Calculated properties

Formula	Space group	Method	Remark	Magnetic moment [μB/atom]
Zr3O2	R-3c, rhombohedral	r2SCAN meta-GGA	-	0.00
Cu2MgP2O8	P2_1/c, monoclinic	HSE06 hybrid DFT	-	0.00
Pb2OSe	C2/c, monoclinic	r2SCAN meta-GGA	-	0.00
Nd3MnBi5	P63/mcm	r2SCAN+rVV10	4f moments left out	0.43
TiPN3	C2/c, monoclinic	r2SCAN meta-GGA	-	0.00
Nb3ZrN4	Pm-3m, cubic	r2SCAN meta-GGA	-	0.00
β′-MoO3	-	r2SCAN+U	-	0.00
Tl3P11	Cm	r2SCAN meta-GGA	-	0.00
TaBa3Sb3O	Pnma, orthorhombic	r2SCAN+rVV10	-	0.00
AsTeSe4	C2/m	r2SCAN+D4	-	0.00
FePO4	Imma, orthorhombic	r2SCAN+U	-	0.00
CdBr	C2/m, monoclinic	HSE06 hybrid DFT	-	0.00
Pb2CuP2O8	P-1, triclinic	r2SCAN+U	-	0.00
Cu3Er2CsSe5	Cmcm, orthorhombic	r2SCAN meta-GGA	4f moments left out	0.00
IrV2C	P6_3/mmc, hexagonal	r2SCAN meta-GGA	-	0.00
HgP	Pa-3, cubic	r2SCAN meta-GGA	-	0.00
K2NaAlP2	Ibam	r2SCAN meta-GGA	-	0.00
AgZn2AlSe4	I-42m	r2SCAN+rVV10	-	0.00
Th4BS3	Cmmm, orthorhombic	r2SCAN meta-GGA	-	0.00
ordered GaAs0.875P0.125	F-43m, cubic	HSE06 hybrid DFT	-	0.00
MgSr2Ge2N2	P2_1/m, monoclinic	r2SCAN meta-GGA	-	0.00
Hf4CuSi4	C2/m	r2SCAN meta-GGA	-	0.00
Cu11O26As6	P-1, triclinic	r2SCAN+U	the magnetic order is undecided	0.12
MoMg2O4	P4_122, tetragonal	r2SCAN+U	-	0.00